DFT results

crystal  space group  method  remark  maximum zone-center phonon frequency (no LO-TO splitting) [1/cm]
Ti3Mo2  R-3m  EAM (force field)  without LO-TO splitting  299
Au1 Ni3 Sn6  R-3m  GGA-PBEsol  without LO-TO splitting  205
Ag1 Se2 Y1  P-3m1  GGA-PBEsol  without LO-TO splitting  203
C1 Co1 Cr2  Pnma  MACE-MPA-0 (machine-learned potential)  without LO-TO splitting  517
Au2 Pd5 Te1  I4/mmm  GGA-PBEsol  without LO-TO splitting  193
Ga1 Ir2 Ti1  I4/mmm  GGA-PBEsol  without LO-TO splitting  265
Al1 Ni4  I4/m  GGA-PBEsol  without LO-TO splitting  335
N4 Ti1 V1 Zr2  R3m  GGA-PBEsol  without LO-TO splitting  574
O6 Sn1 Sr2 Zr1  P21/c  GGA-PBEsol  without LO-TO splitting  756
VAu8  I4/mmm  MACE-MPA-0 (machine-learned potential)  not the ground state; without LO-TO splitting  139
Ca2VIr3  P63/mmc  PET-OMAD-S (machine-learned potential)  without LO-TO splitting  281
Cr1 Ru2  C2/m  MACE-MPA-0 (machine-learned potential)  without LO-TO splitting  225